Simulation summary

V3In (Pm-3n) by DFT (r2SCAN) => highest magnetic moment on any atom 1.62 μ_B, saturation magnetization 0.00 T, abs((N_↑ − N_↓)/(N_↑ + N_↓)) at EF 0.00 %, lowest energy among non-FM spin configurations, referenced to FM -115.7 meV per magnetic atom